Task: estimate the PET-OMat-S (machine-learned potential) result for tetragonal intermetallic Hf2Mn (space group I4/mmm, tetragonal).
Answer: bulk modulus 116 GPa

Q: What does PBEsol give for CdMg4SSe4 (space group Imm2)?
A: The bulk modulus is 50 GPa.

Q: What does PBEsol give for Co5As (space group Cmmm)?
A: The bulk modulus is 218 GPa.

Q: What does PET-OMat-S (machine-learned potential) give for tetragonal strontium zinc gallium silicide (SrZn2GaSi) (space group I4mm, tetragonal)?
A: The bulk modulus is 55 GPa.

Q: What does PET-OMAD-S (machine-learned potential) give for rhombohedral lutetium thallium telluride (LuTlTe2) (space group R-3m, rhombohedral)?
A: The bulk modulus is 34 GPa.

Q: What does PET-OMAD-S (machine-learned potential) give for rhombohedral discandium carbide (space group R-3m, rhombohedral)?
A: The bulk modulus is 68 GPa.

Task: estimate the PET-MAD-S 1.6+D3(BJ) (machine-learned potential) result for trigonal lithium hexafluorotitanate (space group P-31m, trigonal).
Answer: bulk modulus 68 GPa

Task: estimate the PBEsol result for Sn2Ge5Pb (space group R3m).
Answer: bulk modulus 50 GPa

Task: estimate the PET-OMAD-S (machine-learned potential) result for tetragonal intermetallic Cd3Pt4Ag (space group I4/mmm, tetragonal).
Answer: bulk modulus 164 GPa

Q: What does PET-MAD-S 1.6 (machine-learned potential) give for triclinic As1 S2 Sc1 (space group P1, triclinic)?
A: The bulk modulus is 31 GPa.

Task: estimate the PET-OMat-S (machine-learned potential) result for orthorhombic C2 N1 Nb1 W2 (space group Amm2, orthorhombic).
Answer: bulk modulus 355 GPa

Q: What does PBEsol give for hexagonal zirconium tungsten carbide (ZrW2C) (space group P63/mmc, hexagonal)?
A: The bulk modulus is 222 GPa.

Q: What does CAM-B3LYP give for SrGeSb2O8 (space group C2/m)?
A: The bulk modulus is 54 GPa.

Task: estimate the r2SCAN result for orthorhombic dicopper trioxide (space group Fdd2, orthorhombic).
Answer: bulk modulus 117 GPa

Task: estimate the PET-MAD-S 1.6 (machine-learned potential) result for orthorhombic intermetallic Pd9AlIn2 (space group Immm, orthorhombic).
Answer: bulk modulus 143 GPa

Task: estimate the rigid-ion Morse (force field) result for monoclinic Ca1 Ge1 O8 Si1 Sr3 (space group C2, monoclinic).
Answer: bulk modulus 70 GPa

Task: estimate the PBEsol result for monoclinic Al2 Cu2 S3 Se1 (space group C2, monoclinic).
Answer: bulk modulus 86 GPa

Q: What does PBEsol give for SrPb2Br5Cl (space group Cm)?
A: The bulk modulus is 11 GPa.

Q: What does optB88-vdW give for TiPtNiAl (space group F-43m)?
A: The bulk modulus is 178 GPa.

Q: What does PBEsol give for monoclinic Cs1 Li2 Rb1 Se4 Zr1 (space group P2, monoclinic)?
A: The bulk modulus is 17 GPa.

Q: What does HSE06 give for tetragonal intermetallic RuGa2 (space group P4/mmm, tetragonal)?
A: The bulk modulus is 148 GPa.

Q: What does PBEsol give for tetragonal Cl2 Cs2 I2 Sn1 (space group I4/mmm, tetragonal)?
A: The bulk modulus is 16 GPa.

Task: estimate the rVV10 result for monoclinic F8 Mg1 O2 V2 (space group C2/m, monoclinic).
Answer: bulk modulus 24 GPa

Q: What does PET-OMat-S (machine-learned potential) give for monoclinic As3 B3 Ga1 P1 (space group Cm, monoclinic)?
A: The bulk modulus is 110 GPa.